Compound; Space group; System; Theory; Surface energy per unit area [J/m²]
Ta2CrSi6(001); C222; 12.9 Å thick layer; MACE-MPA-0 (machine-learned potential); 1.93